Relaxed structures from a DFT study of the reaction O-H* + TiCl4 → O-TiCl3* + HCl (first ligand exchange) on AlN(10-10), with one OH on each top Al and one H on each top N

They can include metastable forms, forms that only their symmetry keeps from distorting, and reference structures, such as a clean host or a free molecule. Many lattices were held, and may come from another functional. Learned potentials proposed many of the starting structures, and made any amorphous part.

A slab (48 Al, 4 Cl, 24 H, 48 N, 12 O and 1 Ti atoms), relaxed in r2SCAN+rVV10 with the first 66 atoms held:
137
Lattice="10.556 0 0 -4.6852 8.7729 0 0 0 30" pbc="T T F"
H 3.759 1.331 6
H 6.495 2.793 6.001
H -1.322 4.256 6
H 1.415 5.717 6.001
H 4.154 7.18 6
H -3.665 8.642 6.001
O 1.744 0.235 6.521
O 4.482 1.697 6.521
O 7.219 3.159 6.521
O -0.599 4.622 6.521
O 2.139 6.083 6.521
O 4.877 7.546 6.521
H 8.129 1.276 7.295
H 0.311 2.738 7.295
H 3.048 4.2 7.295
H 5.787 5.662 7.295
H -2.032 7.125 7.295
H 0.706 8.587 7.295
Al 1.382 0.71 8.15
N 8.305 0.917 8.241
Al 4.12 2.172 8.15
N 0.487 2.38 8.241
Al 6.857 3.634 8.15
N 3.225 3.842 8.241
Al -0.961 5.096 8.15
N 5.963 5.304 8.241
Al 1.777 6.558 8.15
N -1.856 6.766 8.241
Al 4.515 8.02 8.15
N 0.882 8.228 8.241
Al 6.636 0.75 9.088
N 3.014 0.944 9.072
Al -1.182 2.212 9.088
N 5.751 2.406 9.072
Al 1.556 3.675 9.088
N 8.489 3.868 9.072
Al 4.293 5.137 9.088
N 0.671 5.33 9.072
Al -3.525 6.599 9.088
N 3.409 6.792 9.072
Al -0.787 8.061 9.088
N -4.409 8.254 9.072
N 6.924 0.212 10.868
Al 2.738 1.462 10.861
N -0.894 1.675 10.868
Al 5.475 2.924 10.861
N 1.844 3.137 10.868
Al -2.343 4.386 10.861
N 4.582 4.599 10.868
Al 0.395 5.848 10.861
N -3.237 6.061 10.868
Al 3.133 7.31 10.861
N -0.499 7.523 10.868
Al -4.685 8.772 10.861
Al 5.278 0 11.768
N 1.645 0.212 11.762
Al 8.015 1.463 11.768
N 4.383 1.674 11.762
Al 0.197 2.925 11.768
N 7.121 3.137 11.762
Al 2.935 4.387 11.768
N -0.697 4.599 11.762
Al 5.673 5.849 11.768
N 2.041 6.061 11.762
Al -2.145 7.311 11.768
N 4.778 7.523 11.762
Al 1.367 0.733 13.553
N 8.292 0.945 13.561
Al 4.106 2.193 13.55
N 0.473 2.406 13.561
Al 6.845 3.654 13.55
N 3.214 3.868 13.553
Al -0.973 5.117 13.551
N 5.951 5.33 13.554
Al 1.763 6.58 13.551
N -1.869 6.791 13.554
Al 4.5 8.044 13.554
N 0.869 8.253 13.553
N 5.751 2.405 14.448
N -2.065 3.867 14.447
Al 4.304 5.119 14.448
N 0.673 5.329 14.449
Al -3.516 6.583 14.447
Al -0.777 8.043 14.448
Al 6.642 0.729 14.456
N 3.015 0.943 14.451
Al -1.171 2.192 14.469
Al 1.571 3.657 14.456
N 3.409 6.792 14.451
N -4.411 8.257 14.457
Al 10.541 0.026 16.242
N 6.908 0.202 16.239
Al 2.731 1.485 16.233
Al 5.466 2.944 16.227
N 1.861 3.143 16.238
Al -2.349 4.398 16.225
N 4.59 4.605 16.232
Al 0.384 5.867 16.229
N -3.236 6.059 16.236
Al 3.116 7.329 16.234
N -0.509 7.519 16.232
N -0.896 1.678 16.271
N 1.661 0.193 17.075
N 4.402 1.649 17.077
N 7.131 3.113 17.058
N -0.683 4.576 17.06
Al 5.683 5.844 17.121
N 2.051 6.031 17.08
Al -2.147 7.301 17.12
N 4.785 7.499 17.075
Al 8.002 1.436 17.17
Al 0.228 2.92 17.171
Al 2.96 4.372 17.166
Al 0.591 8.744 17.167
H 1.476 0.495 18.043
H 4.225 2.003 18.026
H 7.023 3.422 18.034
H -0.879 4.839 18.035
H 1.856 6.373 18.03
H 4.637 7.82 18.043
O 8.024 0.802 18.773
O 0.75 2.549 18.772
O 3.517 3.994 18.771
O 6.027 5.375 18.792
O -1.943 6.755 18.791
O 0.597 8.073 18.772
H 5.266 4.909 19.198
H -1.13 7.128 19.193
H 2.88 3.695 19.428
H 1.191 8.439 19.435
H 8.311 1.301 19.542
H 0.188 2.598 19.549
Cl -2.114 3.971 20.028
Cl -4.318 8.09 20.13
Ti -3.232 6.068 20.368
Cl 5.873 5.191 21.8
Cl -1.691 6.802 21.784

A slab (48 Al, 4 Cl, 24 H, 48 N, 12 O and 1 Ti atoms), relaxed in r2SCAN+rVV10 with the first 66 atoms held:
137
Lattice="10.556 0 0 -4.6852 8.7729 0 0 0 30" pbc="T T F"
H 3.759 1.331 6
H 6.495 2.793 6.001
H -1.322 4.256 6
H 1.415 5.717 6.001
H 4.154 7.18 6
H -3.665 8.642 6.001
O 1.744 0.235 6.521
O 4.482 1.697 6.521
O 7.219 3.159 6.521
O -0.599 4.622 6.521
O 2.139 6.083 6.521
O 4.877 7.546 6.521
H 8.129 1.276 7.295
H 0.311 2.738 7.295
H 3.048 4.2 7.295
H 5.787 5.662 7.295
H -2.032 7.125 7.295
H 0.706 8.587 7.295
Al 1.382 0.71 8.15
N 8.305 0.917 8.241
Al 4.12 2.172 8.15
N 0.487 2.38 8.241
Al 6.857 3.634 8.15
N 3.225 3.842 8.241
Al -0.961 5.096 8.15
N 5.963 5.304 8.241
Al 1.777 6.558 8.15
N -1.856 6.766 8.241
Al 4.515 8.02 8.15
N 0.882 8.228 8.241
Al 6.636 0.75 9.088
N 3.014 0.944 9.072
Al -1.182 2.212 9.088
N 5.751 2.406 9.072
Al 1.556 3.675 9.088
N 8.489 3.868 9.072
Al 4.293 5.137 9.088
N 0.671 5.33 9.072
Al -3.525 6.599 9.088
N 3.409 6.792 9.072
Al -0.787 8.061 9.088
N -4.409 8.254 9.072
N 6.924 0.212 10.868
Al 2.738 1.462 10.861
N -0.894 1.675 10.868
Al 5.475 2.924 10.861
N 1.844 3.137 10.868
Al -2.343 4.386 10.861
N 4.582 4.599 10.868
Al 0.395 5.848 10.861
N -3.237 6.061 10.868
Al 3.133 7.31 10.861
N -0.499 7.523 10.868
Al -4.685 8.772 10.861
Al 5.278 0 11.768
N 1.645 0.212 11.762
Al 8.015 1.463 11.768
N 4.383 1.674 11.762
Al 0.197 2.925 11.768
N 7.121 3.137 11.762
Al 2.935 4.387 11.768
N -0.697 4.599 11.762
Al 5.673 5.849 11.768
N 2.041 6.061 11.762
Al -2.145 7.311 11.768
N 4.778 7.523 11.762
Al -0.973 5.12 13.548
Al 1.368 0.732 13.552
N 8.287 0.941 13.559
Al 4.106 2.194 13.551
N 0.476 2.405 13.55
Al 6.844 3.652 13.551
N 3.216 3.872 13.56
N 5.947 5.326 13.556
Al 1.767 6.58 13.554
N -1.869 6.792 13.553
Al 4.499 8.042 13.554
N 0.873 8.254 13.557
Al -1.171 2.195 14.447
N 5.75 2.406 14.449
N -2.063 3.872 14.443
N 0.672 5.33 14.446
Al 7.038 6.577 14.441
Al -0.776 8.046 14.446
Al 6.643 0.73 14.47
N 3.014 0.944 14.45
Al 1.566 3.656 14.45
Al 4.307 5.117 14.468
N 3.413 6.792 14.465
N 6.148 8.249 14.45
Al -0.011 0.023 16.229
Al 2.728 1.497 16.233
N -0.887 1.669 16.218
Al 5.471 2.937 16.235
N 1.842 3.145 16.23
Al -2.349 4.399 16.226
Al 0.385 5.865 16.225
N 7.313 6.059 16.232
Al 3.122 7.331 16.248
N -0.506 7.516 16.228
N 6.912 0.202 16.268
N 4.593 4.606 16.271
N 7.15 3.107 17.035
N 1.661 0.19 17.067
N 4.392 1.658 17.069
N -0.683 4.572 17.071
N 2.042 6.047 17.076
Al -2.147 7.304 17.094
N 4.801 7.497 17.109
Al 8.043 1.445 17.154
Al 0.213 2.895 17.157
Al 2.931 4.371 17.172
Al 5.693 5.836 17.155
Al 0.572 8.757 17.177
H 1.489 0.532 18.024
H 4.281 2.01 18.034
H 6.956 3.255 18.046
H -0.847 4.858 18.042
H 1.871 6.348 18.043
H 4.607 7.881 18.047
O 8.488 0.969 18.757
O 0.597 2.441 18.775
O 3.286 3.983 18.792
O -1.974 6.743 18.774
O 0.5 8.119 18.8
O 6.16 5.446 18.862
H -1.155 7.148 19.143
H 5.845 4.548 19.24
H -0.102 2.023 19.293
H 2.659 3.573 19.395
H 7.901 1.278 19.466
H 0.762 8.696 19.529
Cl 6.048 2.661 19.906
Ti 7.187 6.289 20.323
Cl -3.497 8.481 20.596
Cl -1.674 5.309 21.319
Cl 5.627 5.777 21.775

A slab (48 Al, 4 Cl, 24 H, 48 N, 12 O and 1 Ti atoms), relaxed in r2SCAN+rVV10 with the first 66 atoms held:
137
Lattice="10.556 0 0 -4.6852 8.7729 0 0 0 30" pbc="T T F"
H 3.759 1.331 6
H 6.495 2.793 6.001
H -1.322 4.256 6
H 1.415 5.717 6.001
H 4.154 7.18 6
H -3.665 8.642 6.001
O 1.744 0.235 6.521
O 4.482 1.697 6.521
O 7.219 3.159 6.521
O -0.599 4.622 6.521
O 2.139 6.083 6.521
O 4.877 7.546 6.521
H 8.129 1.276 7.295
H 0.311 2.738 7.295
H 3.048 4.2 7.295
H 5.787 5.662 7.295
H -2.032 7.125 7.295
H 0.706 8.587 7.295
Al 1.382 0.71 8.15
N 8.305 0.917 8.241
Al 4.12 2.172 8.15
N 0.487 2.38 8.241
Al 6.857 3.634 8.15
N 3.225 3.842 8.241
Al -0.961 5.096 8.15
N 5.963 5.304 8.241
Al 1.777 6.558 8.15
N -1.856 6.766 8.241
Al 4.515 8.02 8.15
N 0.882 8.228 8.241
Al 6.636 0.75 9.088
N 3.014 0.944 9.072
Al -1.182 2.212 9.088
N 5.751 2.406 9.072
Al 1.556 3.675 9.088
N 8.489 3.868 9.072
Al 4.293 5.137 9.088
N 0.671 5.33 9.072
Al -3.525 6.599 9.088
N 3.409 6.792 9.072
Al -0.787 8.061 9.088
N -4.409 8.254 9.072
N 6.924 0.212 10.868
Al 2.738 1.462 10.861
N -0.894 1.675 10.868
Al 5.475 2.924 10.861
N 1.844 3.137 10.868
Al -2.343 4.386 10.861
N 4.582 4.599 10.868
Al 0.395 5.848 10.861
N -3.237 6.061 10.868
Al 3.133 7.31 10.861
N -0.499 7.523 10.868
Al -4.685 8.772 10.861
Al 5.278 0 11.768
N 1.645 0.212 11.762
Al 8.015 1.463 11.768
N 4.383 1.674 11.762
Al 0.197 2.925 11.768
N 7.121 3.137 11.762
Al 2.935 4.387 11.768
N -0.697 4.599 11.762
Al 5.673 5.849 11.768
N 2.041 6.061 11.762
Al -2.145 7.311 11.768
N 4.778 7.523 11.762
N 5.949 5.327 13.549
N -1.867 6.791 13.549
Al 1.368 0.736 13.55
N 8.286 0.942 13.561
Al 4.108 2.193 13.553
N 0.478 2.41 13.558
Al 6.844 3.652 13.552
N 3.215 3.869 13.557
Al -0.972 5.117 13.551
Al 1.762 6.579 13.553
Al 4.498 8.044 13.551
N 0.871 8.255 13.559
Al 4.305 5.119 14.449
Al 7.041 6.577 14.431
Al -0.779 8.045 14.444
N -4.407 8.25 14.444
Al 6.642 0.729 14.477
N 3.011 0.947 14.452
Al -1.173 2.198 14.45
N 5.753 2.405 14.451
Al 1.574 3.657 14.466
N -2.067 3.871 14.45
N 0.673 5.326 14.452
N 3.408 6.794 14.456
Al -0.017 0.034 16.218
Al 2.73 1.493 16.238
N -0.89 1.681 16.222
Al 5.471 2.933 16.237
Al 8.207 4.391 16.237
N 4.602 4.609 16.234
Al 0.382 5.862 16.23
N 7.317 6.053 16.219
Al 3.112 7.333 16.238
N -0.52 7.506 16.218
N 6.904 0.203 16.281
N 1.865 3.156 16.264
N 1.654 0.187 17.067
N 4.388 1.651 17.063
N 7.142 3.109 17.07
N -0.682 4.567 17.082
Al 5.687 5.858 17.097
N 2.045 6.041 17.08
Al -2.157 7.299 17.092
N 4.793 7.506 17.072
Al 8.041 1.439 17.182
Al 0.219 2.895 17.169
Al 2.973 4.39 17.182
Al 0.559 8.74 17.188
H 1.476 0.551 18.015
H 1.859 6.368 18.037
H 4.609 7.888 18.013
H 4.351 1.948 18.054
H 6.928 3.273 18.068
H -0.844 4.849 18.056
O 8.579 0.941 18.751
O 0.652 2.411 18.766
O 3.59 4.216 18.794
O 6.02 5.467 18.831
O -2.071 6.706 18.771
O 0.422 8.009 18.771
H 5.24 4.921 19.143
H -1.249 7.106 19.15
H -0.055 2.044 19.313
H 7.919 1.11 19.449
H 3.193 3.758 19.538
H 0.674 8.629 19.482
Cl 5.918 2.034 19.855
Ti 7.264 5.93 20.317
Cl -1.695 4.486 20.746
Cl -2.998 7.91 21.248
Cl 5.73 5.234 21.729

A slab (48 Al, 4 Cl, 24 H, 48 N, 12 O and 1 Ti atoms), relaxed in r2SCAN+rVV10 with the first 66 atoms held:
137
Lattice="10.556 0 0 -4.6852 8.7729 0 0 0 30" pbc="T T F"
H 3.759 1.331 6
H 6.495 2.793 6.001
H -1.322 4.256 6
H 1.415 5.717 6.001
H 4.154 7.18 6
H -3.665 8.642 6.001
O 1.744 0.235 6.521
O 4.482 1.697 6.521
O 7.219 3.159 6.521
O -0.599 4.622 6.521
O 2.139 6.083 6.521
O 4.877 7.546 6.521
H 8.129 1.276 7.295
H 0.311 2.738 7.295
H 3.048 4.2 7.295
H 5.787 5.662 7.295
H -2.032 7.125 7.295
H 0.706 8.587 7.295
Al 1.382 0.71 8.15
N 8.305 0.917 8.241
Al 4.12 2.172 8.15
N 0.487 2.38 8.241
Al 6.857 3.634 8.15
N 3.225 3.842 8.241
Al -0.961 5.096 8.15
N 5.963 5.304 8.241
Al 1.777 6.558 8.15
N -1.856 6.766 8.241
Al 4.515 8.02 8.15
N 0.882 8.228 8.241
Al 6.636 0.75 9.088
N 3.014 0.944 9.072
Al -1.182 2.212 9.088
N 5.751 2.406 9.072
Al 1.556 3.675 9.088
N 8.489 3.868 9.072
Al 4.293 5.137 9.088
N 0.671 5.33 9.072
Al -3.525 6.599 9.088
N 3.409 6.792 9.072
Al -0.787 8.061 9.088
N -4.409 8.254 9.072
N 6.924 0.212 10.868
Al 2.738 1.462 10.861
N -0.894 1.675 10.868
Al 5.475 2.924 10.861
N 1.844 3.137 10.868
Al -2.343 4.386 10.861
N 4.582 4.599 10.868
Al 0.395 5.848 10.861
N -3.237 6.061 10.868
Al 3.133 7.31 10.861
N -0.499 7.523 10.868
Al -4.685 8.772 10.861
Al 5.278 0 11.768
N 1.645 0.212 11.762
Al 8.015 1.463 11.768
N 4.383 1.674 11.762
Al 0.197 2.925 11.768
N 7.121 3.137 11.762
Al 2.935 4.387 11.768
N -0.697 4.599 11.762
Al 5.673 5.849 11.768
N 2.041 6.061 11.762
Al -2.145 7.311 11.768
N 4.778 7.523 11.762
Al 1.367 0.734 13.552
N 8.289 0.943 13.559
Al 4.109 2.196 13.552
N 0.477 2.408 13.556
Al 6.844 3.653 13.553
N 3.215 3.87 13.556
Al -0.974 5.116 13.551
N 5.947 5.326 13.55
Al 1.765 6.579 13.554
N -1.869 6.791 13.55
Al 4.499 8.043 13.552
N 0.873 8.255 13.557
N -2.065 3.868 14.45
Al 7.036 6.577 14.437
Al -0.777 8.044 14.438
N 6.146 8.253 14.447
Al 6.647 0.731 14.467
N 3.016 0.945 14.45
Al -1.17 2.195 14.455
N 5.753 2.405 14.458
Al 1.57 3.657 14.457
Al 4.306 5.119 14.457
N 0.672 5.328 14.452
N 3.409 6.794 14.459
Al 10.536 0.026 16.229
Al 2.726 1.497 16.231
N -0.893 1.678 16.234
Al 5.467 2.943 16.243
N 1.854 3.153 16.244
Al 8.202 4.394 16.234
N 4.593 4.607 16.243
Al 0.383 5.854 16.233
N 7.315 6.053 16.216
Al 3.126 7.33 16.245
N -0.507 7.51 16.22
N 6.914 0.206 16.266
N 1.656 0.196 17.055
N 4.395 1.644 17.078
N 7.134 3.107 17.08
N -0.687 4.567 17.083
Al 5.693 5.839 17.144
N 2.047 6.04 17.083
Al -2.158 7.309 17.079
N 4.797 7.498 17.088
Al 0.578 8.742 17.139
Al 8.038 1.447 17.18
Al 0.219 2.895 17.174
Al 2.959 4.376 17.172
H 1.478 0.53 18.014
H 4.261 1.983 18.043
H 1.894 6.359 18.047
H 4.643 7.851 18.046
H 6.997 3.41 18.055
H -0.863 4.839 18.058
O -1.966 6.825 18.741
O 8.475 0.948 18.762
O 0.703 2.446 18.765
O 3.473 4.03 18.783
O 6.116 5.372 18.795
O 0.704 8.179 18.81
H -0.045 7.697 19.196
H 5.387 4.92 19.258
H 0.048 2.145 19.404
H 2.879 3.656 19.442
H 7.924 1.119 19.536
H 5.548 0.521 19.678
Ti -2.873 6.262 20.129
Cl 5.683 1.748 20.341
Cl 8.28 4.085 20.372
Cl 5.992 7.698 20.571
Cl -1.533 7.013 21.737

A slab (48 Al, 4 Cl, 24 H, 48 N, 12 O and 1 Ti atoms), relaxed in r2SCAN+rVV10 with the first 66 atoms held:
137
Lattice="10.556 0 0 -4.6852 8.7729 0 0 0 30" pbc="T T F"
H 3.759 1.331 6
H 6.495 2.793 6.001
H -1.322 4.256 6
H 1.415 5.717 6.001
H 4.154 7.18 6
H -3.665 8.642 6.001
O 1.744 0.235 6.521
O 4.482 1.697 6.521
O 7.219 3.159 6.521
O -0.599 4.622 6.521
O 2.139 6.083 6.521
O 4.877 7.546 6.521
H 8.129 1.276 7.295
H 0.311 2.738 7.295
H 3.048 4.2 7.295
H 5.787 5.662 7.295
H -2.032 7.125 7.295
H 0.706 8.587 7.295
Al 1.382 0.71 8.15
N 8.305 0.917 8.241
Al 4.12 2.172 8.15
N 0.487 2.38 8.241
Al 6.857 3.634 8.15
N 3.225 3.842 8.241
Al -0.961 5.096 8.15
N 5.963 5.304 8.241
Al 1.777 6.558 8.15
N -1.856 6.766 8.241
Al 4.515 8.02 8.15
N 0.882 8.228 8.241
Al 6.636 0.75 9.088
N 3.014 0.944 9.072
Al -1.182 2.212 9.088
N 5.751 2.406 9.072
Al 1.556 3.675 9.088
N 8.489 3.868 9.072
Al 4.293 5.137 9.088
N 0.671 5.33 9.072
Al -3.525 6.599 9.088
N 3.409 6.792 9.072
Al -0.787 8.061 9.088
N -4.409 8.254 9.072
N 6.924 0.212 10.868
Al 2.738 1.462 10.861
N -0.894 1.675 10.868
Al 5.475 2.924 10.861
N 1.844 3.137 10.868
Al -2.343 4.386 10.861
N 4.582 4.599 10.868
Al 0.395 5.848 10.861
N -3.237 6.061 10.868
Al 3.133 7.31 10.861
N -0.499 7.523 10.868
Al -4.685 8.772 10.861
Al 5.278 0 11.768
N 1.645 0.212 11.762
Al 8.015 1.463 11.768
N 4.383 1.674 11.762
Al 0.197 2.925 11.768
N 7.121 3.137 11.762
Al 2.935 4.387 11.768
N -0.697 4.599 11.762
Al 5.673 5.849 11.768
N 2.041 6.061 11.762
Al -2.145 7.311 11.768
N 4.778 7.523 11.762
Al 1.368 0.731 13.552
N 8.293 0.943 13.555
Al 4.107 2.193 13.552
N 0.474 2.405 13.551
Al 6.844 3.656 13.552
N 3.211 3.867 13.551
Al -0.976 5.118 13.552
N 5.95 5.33 13.554
Al 1.764 6.582 13.551
N -1.868 6.792 13.56
Al 4.502 8.043 13.553
N 0.87 8.256 13.561
N 5.754 2.405 14.449
Al 1.565 3.655 14.447
Al 4.3 5.12 14.45
Al 6.652 0.735 14.46
N 3.016 0.939 14.451
Al -1.171 2.195 14.452
N -2.066 3.871 14.454
N 0.671 5.333 14.452
Al 7.039 6.576 14.458
N 3.407 6.796 14.454
Al -0.775 8.04 14.456
N -4.406 8.251 14.452
Al -0.012 0.02 16.233
Al 2.724 1.488 16.228
N -0.889 1.674 16.226
Al 5.467 2.955 16.228
N 1.838 3.136 16.224
Al 8.194 4.4 16.239
N 4.573 4.602 16.225
Al 0.386 5.859 16.232
N 7.313 6.06 16.25
Al 3.128 7.335 16.237
N 6.929 0.216 16.253
N -0.496 7.519 16.257
Al 5.283 0.007 17.138
N 1.664 0.185 17.084
N 4.392 1.664 17.062
N 7.132 3.108 17.08
Al 2.948 4.354 17.149
N -0.684 4.566 17.075
N 2.052 6.039 17.078
Al -2.148 7.294 17.141
N 4.791 7.504 17.081
Al 8.046 1.454 17.177
Al 0.217 2.892 17.157
Al 5.667 5.822 17.176
H 1.486 0.558 18.028
H 4.23 2.016 18.017
H 6.931 3.455 18.031
H -0.832 4.856 18.046
H 4.624 7.852 18.036
H 1.919 6.264 18.068
O 8.54 1.009 18.775
O 0.627 2.43 18.773
O 3.274 3.898 18.777
O 5.959 5.294 18.778
O -1.887 6.78 18.803
O 0.781 8.546 18.861
H -0.087 2.049 19.302
H 2.57 3.499 19.304
H 5.27 4.835 19.274
H 0.967 7.75 19.375
H 7.957 1.201 19.521
H 5.668 0.926 19.702
Cl 5.959 2.104 20.387
Cl 0.631 5.888 20.506
Ti -1.499 6.631 20.479
Cl -2.686 5.083 21.45
Cl -1.746 8.594 21.42

A slab (48 Al, 4 Cl, 24 H, 48 N, 12 O and 1 Ti atoms), relaxed in r2SCAN+rVV10 with the first 66 atoms held:
137
Lattice="10.556 0 0 -4.6852 8.7729 0 0 0 30" pbc="T T F"
H 3.759 1.331 6
H 6.495 2.793 6.001
H -1.322 4.256 6
H 1.415 5.717 6.001
H 4.154 7.18 6
H -3.665 8.642 6.001
O 1.744 0.235 6.521
O 4.482 1.697 6.521
O 7.219 3.159 6.521
O -0.599 4.622 6.521
O 2.139 6.083 6.521
O 4.877 7.546 6.521
H 8.129 1.276 7.295
H 0.311 2.738 7.295
H 3.048 4.2 7.295
H 5.787 5.662 7.295
H -2.032 7.125 7.295
H 0.706 8.587 7.295
Al 1.382 0.71 8.15
N 8.305 0.917 8.241
Al 4.12 2.172 8.15
N 0.487 2.38 8.241
Al 6.857 3.634 8.15
N 3.225 3.842 8.241
Al -0.961 5.096 8.15
N 5.963 5.304 8.241
Al 1.777 6.558 8.15
N -1.856 6.766 8.241
Al 4.515 8.02 8.15
N 0.882 8.228 8.241
Al 6.636 0.75 9.088
N 3.014 0.944 9.072
Al -1.182 2.212 9.088
N 5.751 2.406 9.072
Al 1.556 3.675 9.088
N 8.489 3.868 9.072
Al 4.293 5.137 9.088
N 0.671 5.33 9.072
Al -3.525 6.599 9.088
N 3.409 6.792 9.072
Al -0.787 8.061 9.088
N -4.409 8.254 9.072
N 6.924 0.212 10.868
Al 2.738 1.462 10.861
N -0.894 1.675 10.868
Al 5.475 2.924 10.861
N 1.844 3.137 10.868
Al -2.343 4.386 10.861
N 4.582 4.599 10.868
Al 0.395 5.848 10.861
N -3.237 6.061 10.868
Al 3.133 7.31 10.861
N -0.499 7.523 10.868
Al -4.685 8.772 10.861
Al 5.278 0 11.768
N 1.645 0.212 11.762
Al 8.015 1.463 11.768
N 4.383 1.674 11.762
Al 0.197 2.925 11.768
N 7.121 3.137 11.762
Al 2.935 4.387 11.768
N -0.697 4.599 11.762
Al 5.673 5.849 11.768
N 2.041 6.061 11.762
Al -2.145 7.311 11.768
N 4.778 7.523 11.762
Al 1.764 6.579 13.55
Al 1.366 0.732 13.553
N 8.294 0.944 13.555
Al 4.105 2.195 13.553
N 0.472 2.406 13.559
Al 6.846 3.656 13.553
N 3.21 3.867 13.556
Al -0.975 5.116 13.553
N 5.954 5.331 13.554
N -1.868 6.792 13.554
Al 4.502 8.042 13.552
N 0.87 8.254 13.551
Al 6.647 0.733 14.445
N 0.671 5.328 14.45
N 3.41 6.792 14.446
Al -0.776 8.045 14.442
N 3.012 0.945 14.454
Al 9.381 2.192 14.462
N 5.753 2.405 14.45
Al 1.565 3.653 14.46
N -2.066 3.869 14.458
Al 4.306 5.119 14.451
Al -3.513 6.58 14.456
N -4.408 8.254 14.455
Al 10.54 0.017 16.239
N 6.916 0.208 16.227
Al 2.721 1.486 16.237
Al 5.47 2.951 16.234
Al 8.2 4.403 16.244
N 4.589 4.601 16.227
Al 0.388 5.864 16.227
N -3.226 6.067 16.244
Al 3.123 7.328 16.225
N -0.492 7.527 16.227
N 9.649 1.668 16.25
N 1.836 3.138 16.253
Al 5.279 0 17.114
N 1.657 0.184 17.086
N 4.393 1.66 17.073
N 7.14 3.104 17.086
N -0.683 4.58 17.083
N 2.054 6.039 17.064
Al -2.132 7.302 17.129
N 4.787 7.493 17.073
Al 8.012 1.43 17.168
Al 0.196 2.899 17.174
Al 2.959 4.375 17.156
Al 5.687 5.827 17.172
H 1.48 0.526 18.041
H 4.211 1.967 18.04
H 6.946 3.465 18.032
H 1.879 6.299 18.045
H 4.599 7.823 18.028
H -0.832 4.88 18.054
O 6.173 5.382 18.75
O 8.031 0.719 18.762
O 0.268 2.263 18.775
O 3.371 3.923 18.766
O -1.626 6.939 18.775
O 0.852 8.319 18.818
H 1.718 8.674 19.137
H 5.595 4.978 19.403
H 8.511 1.15 19.476
H 0.741 2.659 19.51
H 2.891 4.225 19.542
Ti -0.605 7.455 20.062
Cl 0.983 5.745 20.242
Cl 3.383 0.893 20.343
H 5.123 2.108 20.637
Cl 6.211 2.815 20.795
Cl -1.592 6.816 21.939

A slab (48 Al, 4 Cl, 24 H, 48 N, 12 O and 1 Ti atoms), relaxed in r2SCAN+rVV10 with the first 66 atoms held:
137
Lattice="10.556 0 0 -4.6852 8.7729 0 0 0 30" pbc="T T F"
H 3.759 1.331 6
H 6.495 2.793 6.001
H -1.322 4.256 6
H 1.415 5.717 6.001
H 4.154 7.18 6
H -3.665 8.642 6.001
O 1.744 0.235 6.521
O 4.482 1.697 6.521
O 7.219 3.159 6.521
O -0.599 4.622 6.521
O 2.139 6.083 6.521
O 4.877 7.546 6.521
H 8.129 1.276 7.295
H 0.311 2.738 7.295
H 3.049 4.2 7.295
H 5.787 5.662 7.295
H -2.032 7.125 7.295
H 0.706 8.587 7.295
Al 1.382 0.71 8.15
N 8.305 0.917 8.241
Al 4.12 2.172 8.15
N 0.487 2.38 8.241
Al 6.857 3.634 8.15
N 3.225 3.842 8.241
Al -0.961 5.096 8.15
N 5.963 5.304 8.241
Al 1.777 6.558 8.15
N -1.856 6.766 8.241
Al 4.515 8.021 8.15
N 0.882 8.228 8.241
Al 6.636 0.75 9.088
N 3.014 0.944 9.072
Al -1.182 2.212 9.088
N 5.751 2.406 9.072
Al 1.556 3.675 9.088
N 8.489 3.868 9.072
Al 4.293 5.137 9.088
N 0.671 5.33 9.072
Al -3.525 6.599 9.088
N 3.409 6.792 9.072
Al -0.787 8.061 9.088
N -4.409 8.254 9.072
Al 0 -0.001 10.861
N 6.924 0.212 10.868
Al 2.738 1.462 10.861
N -0.894 1.675 10.868
Al 5.475 2.924 10.861
N 1.844 3.137 10.868
Al -2.343 4.386 10.861
N 4.582 4.599 10.868
Al 0.395 5.848 10.861
N -3.237 6.061 10.868
Al 3.133 7.31 10.861
N -0.499 7.523 10.868
Al 5.278 0.001 11.768
N 1.645 0.212 11.762
Al 8.015 1.463 11.768
N 4.383 1.675 11.762
Al 0.197 2.925 11.768
N 7.121 3.137 11.762
Al 2.935 4.387 11.768
N -0.697 4.599 11.762
Al 5.673 5.849 11.768
N 2.041 6.061 11.762
Al -2.145 7.311 11.768
N 4.778 7.523 11.762
Al 1.367 0.733 13.553
N 8.292 0.942 13.553
Al 4.106 2.195 13.553
N 0.475 2.407 13.561
Al 6.844 3.656 13.551
N 3.211 3.868 13.561
Al -0.974 5.116 13.55
N 5.952 5.33 13.553
Al 1.765 6.578 13.55
N -1.867 6.792 13.554
Al 4.502 8.042 13.55
N 0.869 8.253 13.554
Al 6.646 0.732 14.448
N 8.489 3.867 14.449
N 0.673 5.328 14.447
Al -3.514 6.581 14.449
N 3.411 6.792 14.448
Al -0.777 8.044 14.447
N 3.013 0.946 14.456
Al 9.381 2.191 14.456
N 5.753 2.406 14.451
Al 1.567 3.654 14.468
Al 4.308 5.12 14.456
N 6.147 8.253 14.451
Al 10.539 0.019 16.234
N 6.914 0.208 16.232
Al 2.725 1.488 16.241
N 9.646 1.665 16.238
Al 5.469 2.949 16.233
Al -2.352 4.407 16.229
N 4.599 4.606 16.238
Al 0.389 5.859 16.225
N -3.228 6.068 16.233
Al 3.122 7.329 16.228
N -0.498 7.521 16.236
N 1.842 3.14 16.27
N 1.653 0.188 17.073
N 4.4 1.655 17.073
N 7.14 3.112 17.078
N -0.686 4.575 17.06
N 2.054 6.039 17.059
Al -2.135 7.307 17.122
N 4.789 7.493 17.079
Al 0.592 8.762 17.12
Al 8.014 1.434 17.165
Al 0.185 2.897 17.17
Al 2.965 4.383 17.169
Al 5.698 5.834 17.167
H 1.505 0.511 18.041
H 4.215 1.954 18.042
H 6.966 3.465 18.028
H -0.794 4.883 18.036
H 1.859 6.3 18.035
H 4.592 7.835 18.028
O 8.024 0.765 18.771
O 0.205 2.257 18.771
O 3.48 4.014 18.773
O 6.252 5.453 18.772
O -1.791 6.839 18.793
O 0.794 8.22 18.792
H -2.55 6.372 19.2
H 1.606 8.593 19.196
H 8.629 1.132 19.426
H 5.613 5.158 19.43
H 0.5 2.744 19.545
H 2.911 4.075 19.545
Cl 0.619 5.439 20.036
Cl 3.104 0.788 20.122
Ti -0.5 7.536 20.368
Cl -1.963 6.666 21.791
Cl 1.037 8.265 21.793
